Simulation summary

According to r2SCAN ΔSCF on r2SCAN+rVV10 geometries, an N atom (in C8H20N2OTa; bonded to C and Ta; accepting an H bond from O) of the adsorbed product of the step O-Ta(NtBu)(NEt2)2* + H2O → O-Ta(NtBu)(NEt2)(OH)* + HNEt2 (earlier: Ta(NtBu)(NEt2)3 binds at O-H and loses NEt2 as HNEt2) on hydroxylated h-La₂O₃(0001) with 10.0 OH nm⁻² (areal coverage of 0.83 per square nanometer) (remark: not checked against measurements; one of several forms of this termination; the surface is metastable, as it has a lower form; the product may have lower forms) has an initial-state part of the N 1s shift (relative to N bonded to C and Ta in gaseous Ta(NtBu)(NEt2)3) of -0.92 eV.
According to r2SCAN ΔSCF on r2SCAN+rVV10 geometries, an N atom (bonded to 3 C and Al) of intact adsorbed AlH3(NMe3) on clean Rh(111) surface (areal coverage of 1.01 per square nanometer) (remark: not checked against measurements; partly dissociated, with a bond stretched by over 18%) has an initial-state part of the N 1s shift (relative to N bonded to 3 C and Al in gaseous AlH3(NMe3), after adding the adsorbate-free surface's work function) of 2.48 eV.
At the r2SCAN ΔSCF on r2SCAN+rVV10 geometries level, an N atom (in C6H18N3Ti; bonded to 2 C and Ti; accepting an H bond from N; one of 2 alike) of the adsorbed product of the step N-Ti(NEtMe)3* + NH3 → N-Ti(NH2)(NEtMe)2* + HNEtMe (earlier: Ti(NEtMe)4 binds at N-H and loses NEtMe as HNEtMe) on TiN(111), with a full layer of NH in the places of the next N (coverage 1.08 per nm²) (remark: not checked against measurements; an idealized termination; the product may have lower forms) shows an initial-state part of the N 1s shift (relative to N bonded to 2 C and Ti in gaseous Ti(NEtMe)4, after adding the adsorbate-free surface's work function) of -0.75 eV.
According to r2SCAN ΔSCF on r2SCAN+rVV10 geometries, an N atom (bonded to 2 C and Ge; N-C 1.47 to 1.48 Å, N-Ge 1.89 Å) of intact adsorbed Ge(NMe2)4 on clean Cu(111) surface (areal coverage of 1.14 per square nanometer) (remark: not checked against measurements) has an initial-state part of the N 1s shift (relative to N bonded to 2 C and Ge in gaseous Ge(NMe2)4, after adding the adsorbate-free surface's work function) of 2.62 eV.